{"formula": "NbCd3", "sg": "Pm-3m", "xc": "BLYP", "remark": "doubtful: it includes the strain energy of another functional's geometry", "ΔEf [eV per atom]": 0.20}
{"formula": "BaCaZr2O6", "sg": "I-42m", "xc": "r2SCAN", "ΔEf [eV per atom]": -3.60}
{"formula": "InGa2AlO6", "sg": "R3", "xc": "LDA", "ΔEf [eV per atom]": -2.39}
{"formula": "Pt4SiGe3", "sg": "Pm", "xc": "PBE", "ΔEf [eV per atom]": -0.51}